Calculated properties

Within DFT (PBEsol), Sc4AsS4 [C2/m] (under uniaxial strain of +1.5% in the [100] direction) is found to have a volume of 19.8 Å³/atom.

Ag2CuAsSe4 [C2] was studied in sX-LDA, where its theoretical band gap equals 0.26 eV.